Computed values

Ag2O [Imma, orthorhombic] by r²SCAN (remark: doubtful) -> energy of formation -0.1 eV/atom; vs experiment: Ag2O (cubic, Pn-3m): formation enthalpy = -31 kJ/mol (298 K)
W5Ta [P4/mmm, tetragonal] by LDA (remark: doubtful: it includes the strain energy of another functional's geometry) -> energy of formation 0.0 eV/atom